DFT results

[r²SCAN+rVV10] clean NiSi(010) surface (indexed in Pnma with b as the shortest axis), surface Si atom (bonded to 4 Ni and Si, and to C of the adsorbate; 0.1 Å above the adsorbate-free surface's top heavy atom) beside reacted CF2 (split into CF (on Ni and Si) and F (on Si)), coverage 0.89 × 10¹⁴ cm⁻² (remark: the thin slab distorts; the surface is metastable, as it has a lower form; other products may be lower): shortest bond length Si-Ni = 2.32 Å, longest bond length Si-Ni = 2.41 Å, bond length Si-Si = 2.55 Å, bond length Si-C (to the adsorbate) = 1.91 Å